formula, symmetry, system, method, min. optical phonon freq. at Γ (imag. as negative) [cm^-1]
Pb₄HgSTe₄, "I4mm, No. 107", -, PET-OMat-S (machine-learned potential), -85.72
Sr₃Bi₂, "R-3, No. 148", -, DFT (PBEsol), 48.40
Zn₅In₂Se₈, "I-4m2, No. 119", -, SevenNet-0 (machine-learned potential), 44.13
Sr₂Pd₂Ag, "C2/c, No. 15", -, HSE06 hybrid DFT, 59.63
LaFe₂AlO₆, "P4/mmm, No. 123", -, SevenNet-l3i5 (machine-learned potential), -312.3
Mo₃Fe, "Pm-3n, No. 223", -, PET-OMat-S (machine-learned potential), 126.0
Zr₂TiPd₂Ni₂As₄, "Pm, No. 6", -, PET-OMat-S+D3(BJ) (machine-learned potential), 86.77
C₄H₃BrN₂, "P2₁/c, No. 14", at 2 GPa, r2SCAN+D3(BJ), 31.59
FePd₄Co₄, "C2/m, No. 12", -, PET-OMat-S (machine-learned potential), 82.45
MoIr₇, "P-6m2, No. 187", -, r2SCAN meta-GGA, 87.66
MnFe₂Cd, "P4/mmm, No. 123", -, PET-OMat-S (machine-learned potential), 95.11
CdSn4Te5, I4/mmm, -, PET-MAD-S 1.6 (machine-learned potential), -27.96